Crystal  Space group  Case  Method  Remark  Shortest F-F distance (among the unstrained crystal's neighbours, at the highest stress) [Å]  Longest F-F distance (among the unstrained crystal's neighbours, at the highest stress) [Å]  Shortest Ca-F distance (among the unstrained crystal's neighbours, at the highest stress) [Å]  Longest Ca-F distance (among the unstrained crystal's neighbours, at the highest stress) [Å]
CaF2  Fm-3m  fluorite-type structure, in tension along [100], other stresses relaxed  r²SCAN  past the first instability in r2SCAN  2.73  4.08  2.81  2.81